Calculated properties

Formula  Space group  System  Functional  Remark  Result
second transition structure in the aqueous cleavage of the Ta-O bond of TaO(OH)<sub>2</sub>-OTaO(OH)<sub>2</sub> (a cluster model of Ta<sub>2</sub>O<sub>5</sub>) by H<sub>2</sub>O<sub>2</sub> whose O-O bond stays intact  -  3 further explicit waters, etchant at 1 mol/L, a path on which the metal first binds the new group; at this point: H transfer  ωB97M-V/SMD//B3LYP-D4  -  Ta(central)–O(leaving) Wiberg index 0.80
in-diffusion of B at Mo/Si-terminated tetragonal MoSi<sub>2</sub>(110)  -  1.9 B atoms/nm², from its most stable site on the surface to that up to 2.15 Å deep  RPBE + harmonic transition-state theory on rescaled rev-vdW-DF2 geometries and vibrations  not checked against measurements; the highest saddle may be that of a move along the surface; the saddle leads to a state with a displaced host atom  lg(k/s⁻¹) at 200 °C 10.5; lg(k/s⁻¹) at 300 °C 10.9; lg(k/s⁻¹) at 400 °C 11.3
(110)-oriented aluminum with 17.8 × 10¹⁴ oxygen atoms/cm² added to its bare surface  -  recoil ejection of O from the surface, kick along the outward normal to the O atom, which has 2 O-Al bonds to the surface and is outermost, 0.90 nm² cell at 0 K, one trajectory after a recoil of 10.77 eV  r²SCAN molecular dynamics  -  O height change z(4.84 fs) − z(0) 0.54 Å; O height change z(10.46 fs) − z(0) 1.07 Å; O height change z(16.51 fs) − z(0) 1.50 Å; O height change z(26.49 fs) − z(0) 2.02 Å; O height change z(39.3 fs) − z(0) 2.55 Å; O height change z(55.28 fs) − z(0) 3.06 Å
SiO2 on 4H-SiC(1-100)  -  Si atom (bonded to 3 C at 1.99 to 2.00 Å; 0.0 Å from the defect's centre; at the interface) at a Si dangling bond (backed by three C) (charge -1; at the interface) in a stack  HSE06 ΔSCF  atoms' shifts narrowly missed their lab check; one small model of the interface; the frozen core made Si's shifts 12% too large in test molecules  ΔBE (Si 2p, same atom, with defect minus without) -2.13 eV
reaction Ir(hfac)(CO)2* → Ir(CO)2* + hfac* on Ir(211) precovered with 7.7 NH per nm²  -  1.82 nm² cell, hfac: hexafluoroacetylacetonate  optB88-vdW//rev-vdW-DF2  the same calculation in rev-vdW-DF2 missed its lab check on clean surfaces' barriers; an adsorbed state may be short-lived; it may split as it lands; the barrier may be far too high, as the path may not begin at the reactant's lowest pose; DFT didn't follow the whole path  activation energy from the adsorbed reactant 0.58 eV
wurtzite-type AlN with zinc substituted on 16.7% and titanium on 16.7% of the cation sites  -  (0001) film at +1% biaxial strain, one quasi-random Al32Zn8Ti8N48 cell, uniform polarization reversal through the layered hexagonal structure  r²SCAN+rVV10  -  mean anion travel with respect to the cation sublattice 1.126 Å; path-averaged Z* per anion -3.02 e
gaseous CaI  -  name: calcium monoiodide  binary-encounter-Bethe (BEB) theory on G0W0 levels//ωB97X-D3(BJ)  not checked against measurements  electron-impact TICS at 50 eV 11.3 Å²; electron-impact TICS at 70 eV 10.4 Å²; electron-impact TICS at 100 eV 9.05 Å²; electron-impact TICS at 200 eV 6.17 Å²; electron-impact TICS at 500 eV 3.23 Å²; electron-impact TICS at 1000 eV 1.87 Å²
dissociation of adsorbed Si<sub>3</sub>H<sub>8</sub> to adsorbed SiH<sub>3</sub>SiH<sub>2</sub> and SiH<sub>3</sub> on Si-terminated HfSi(210) (lattice constants b < c < a)  -  -  optB88-vdW//rev-vdW-DF2  the same calculation in rev-vdW-DF2 missed its lab check  transition-state energy referenced to the vapor-phase reactant -2.15 eV
α-cristobalite SiO2(101) with 4.9 single silanols per nm²  -  band of the symmetric C-H stretch of CH3 bonded to Al (one mode per cell) at the reacting site after the step O-SiMe3* + AlMe2(OiPr) → O-AlMe(OiPr)* + SiMe4 (earlier: SiMe3(NMe2) binds at O-H and loses NMe2 as HNMe2), 1.6 nm² cell  rev-vdW-DF2  the product may have lower forms  ⟨d⟩ of the stretching bonds 1.104 Å
monoclinic zirconium dioxide  -  point defect Mo<sub>Zr</sub>, charge -1, spin 3/2, about C1 symmetry, nucleus: Zr with 7 O at 2.06 to 2.27 Å, 3.18 Å from the atom with the most spin  DD-PBE0 on HSE06 geometries  hardly checked against measurements for such a metal; the isotropic part is numerically unsure by about 3 MHz; the isotropic part lacks core polarization  ⁹¹Zr Fermi contact term A<sub>iso</sub> -4.32 MHz
a free-standing (111) film of 5 cation layers cut from cubic (Fm-3m) HfO2  -  with 2 × (O replaced by 2 F) on each face per 44 Å² cell  LDA on r²SCAN+rVV10 geometries  not checked against measurements  E<sub>rel</sub> of the parent crystal (reference: bulk monoclinic P21/c) 166.0 meV per cation
tetragonal polymorph of ZrO<sub>2</sub> (P42/nmc) with 12.5% of its cation sites taken by Sc and 6.25% by Mo  -  stress-free, one quasi-random Zr26Sc4Mo2O64 cell  r²SCAN+rVV10  not checked against measurements  shortest edge length of the pseudo-cubic unit cell 5.071 Å; pseudocubic lattice parameter b<sub>pc</sub>, with a<sub>pc</sub> ≤ b<sub>pc</sub> ≤ c<sub>pc</sub> 5.089 Å; largest pseudocubic lattice parameter 5.184 Å
fluorinated Y<sub>2</sub>O<sub>3</sub>(111) surface of the bixbyite phase at a F coverage of 3.1 nm⁻²  -  reaction Y* + 3 F* + SiI4(g) → Y vacancy + YF2I(g) + SiFI3(g) at a top Y atom (originally bonded to 3 O and 3 F), 1.94 nm² cell  HSE06-D3(BJ)//r²SCAN+rVV10  r2SCAN+rVV10 missed its lab check on which materials etch  energy change of the overall reaction per etched atom 8.09 eV
amorphous Ga-Zn oxide (Ga:Zn = 1:1)  -  O atom (bonded to 3 Ga and 1 Zn; 3.53 Å from the defect) at an O vacancy (charge +2; the missing O was bonded to 1 Ga and 3 Zn; nearest metals Ga at 2.1 Å, Zn at 2.2 Å, Zn at 2.3 Å, Zn at 2.4 Å and Zn at 3.7 Å)  r²SCAN  such values missed their lab check; a learned potential made the glass; the sign means little, as η is near 1  oxygen-17 quadrupolar coupling C_Q 2.41 MHz; quadrupolar asymmetry parameter η<sub>Q</sub> 0.95
polar orthorhombic Pca21 phase of Hf<sub>0.5</sub>Zr<sub>0.5</sub>O<sub>2</sub> codoped with nitrogen on 3.12% and fluorine on 3.12% of the anion sites  -  stress-free, one quasi-random Hf16Zr16O60N2F2 cell, uniform polarization reversal with oxygen crossing the cation planes, through Pbcm  r²SCAN+rVV10  -  mean anion travel with respect to the cation sublattice 0.707 Å; path-averaged Z* per anion -1.97 e
isolated Hf(ads) at step B (triangular microfacet) of Ru(0001)  -  -  r²SCAN+rVV10  this method missed its lab check on metal adatoms; the slab's magnetism may be an artefact  adatom binding energy at the foot of the step, relative to the free atom (negative if bound) -8.045 eV
amorphous InGaZnO<sub>4</sub> with 6.9 OH groups/nm²  -  surface Ga atom (bonded to 5 O; 4.4 Å below the adsorbate-free surface's top heavy atom) beside intact adsorbed Pt(MeCp)Me3, coverage 0.86 per nm²  r²SCAN ΔSCF on r²SCAN+rVV10 geometries  its lab check passed, but had no case like this; one small patch, and a learned potential made the glass; the surface is metastable, as it has a lower form; partly dissociated, with a bond stretched by over 18%; its calibration, in a metal, may not carry over; a bond of the surface opens  Ga 2p3/2 core-level binding energy (CLBE, from the surface's pre-adsorption vacuum level, aligned to one measured peak) 1122.02 eV
InAlP2 (P-4m2) with Zn on 3.12% of the In sites (3.4×10²⁰ cm⁻³)  -  ordered alloy, periodic array of neutral dopants, at the undoped r2SCAN lattice, no spin-orbit coupling  LAK on r²SCAN geometries  not checked against measurements  dopant-induced VB edge shift (host-core reference) 0.052 eV; Bloch spectral weight of the VB edge 95 %; Zn share of the VB edge 2.1 %; shift of the conduction band minimum on doping, referenced to the host atomic cores 0.033 eV; spectral weight retained by the conduction band edge 100 %; projection of the CBM state onto Zn 0.5 %
amorphous In-Ga-Zn-O (In:Ga:Zn = 2:1:2)  -  In atom (bonded to 5 O; to 6 O without the defect; 2.25 Å from the defect) at an O vacancy holding two H (charge +2; as one H on metal and a hydroxyl; the missing O was bonded to 3 In and 1 Zn; nearest metals Zn at 1.9 Å, In at 2.1 Å, In at 2.2 Å, Ga at 3.7 Å and In at 3.8 Å)  r²SCAN  not checked against measurements; a learned potential made the glass; without the cell's charged background, about 0.2 eV higher per unit of positive charge; with the core hole its sign may differ  initial-state chemical shift of the In 1s binding energy from its mean in the defect-free film 0.11 eV; initial-state chemical shift of the In 1s XPS binding energy from the same atom's defect-free value 0.42 eV
amorphous In-Ga-Zn-O (In:Ga:Zn = 1:4:1)  -  O atom (bonded to 3 Ga and 1 Zn; to 2 Ga and 1 Zn without the defect; 3.40 Å from the defect) at an O vacancy holding two H (charge +2; as one H on metal and a hydroxyl; the missing O was bonded to 1 In, 1 Ga and 1 Zn; nearest metals Ga at 2.0 Å, In at 2.2 Å, Zn at 2.2 Å, Ga at 3.2 Å and Ga at 3.8 Å)  r²SCAN  such values missed their lab check; a learned potential made the glass  oxygen-17 quadrupolar coupling C_Q -3.51 MHz; quadrupolar asymmetry parameter η<sub>Q</sub> 0.73
gas-phase dissociation P(NEt2)2(OH) → P(NEt2)2 + OH  -  -  ωB97M-V//ωB97X-D3(BJ)  not checked against measurements  ΔE<sub>diss</sub>(0 K) 4.17 eV
diamond cubic Si  Fd-3m  interstitial Zn, charge +1, 1 unpaired electron  r²SCAN + T-matrix  not checked against measurements; leaves out scattering by the defect's spin or reorientation  ν<sub>res</sub>, lowest resonant scattering frequency of phonons, sharp or broad, from phase shifts 2.6 THz
tetragonal polymorph of HfO<sub>2</sub> (P42/nmc) with 3.12% of its cation sites taken by Sc and 3.12% by P  -  stress-free, one quasi-random Hf30ScPO64 cell  PBEsol  the same calculation in r2SCAN+rVV10 missed its lab check; the tetragonal cell is distorted, and is tetragonal only on average; the cell is held, and may deform if free; linear only in small fields  ε<sub>r</sub>^S (static, mean) 45.0; ε<sub>min</sub>^S (static, smallest principal value) 23.0; intermediate principal value of the clamped static dielectric tensor 54.2; highest principal static relative permittivity at constant strain 57.6
bilayer of HfSSe (S-Hf-Se from the bottom) sliding from AbC AcB to AbC BaC stacking  -  sites lettered from the bottom, anions in capitals  LDA  not checked against measurements  in-plane lattice constant held at the single-layer value 3.618 Å; change in the vacuum-to-vacuum electric potential difference, top minus bottom -156.8 mV; switchable out-of-plane polarization P_2D (half the absolute change in dipole per area) 0.694 pC/m; E<sub>b</sub> for sliding out of AbC BaC stacking 14.38 meV per unit cell; sliding barrier normalized by interface area, out of AbC BaC stacking 1.268 meV/Å^2; E<sub>b</sub> for sliding out of AbC AcB stacking 8.47 meV per unit cell